First-principles data

monoclinic HfO2 (space group P21/c), interstitial Ti, charge +3, spin 1/2, about C1 symmetry, nucleus: Hf with 7 O at 1.99 to 2.34 Å and 1 Ti at 2.57 Å, 2.57 Å from the atom with the most spin / PBEsol on HSE06 geometries (remark: hardly checked against measurements for such a metal; the isotropic part lacks core polarization) / isotropic hyperfine coupling constant of ¹⁷⁷Hf 3.96 MHz / b(¹⁷⁷Hf) in A∥ = a + 2b 5.73 MHz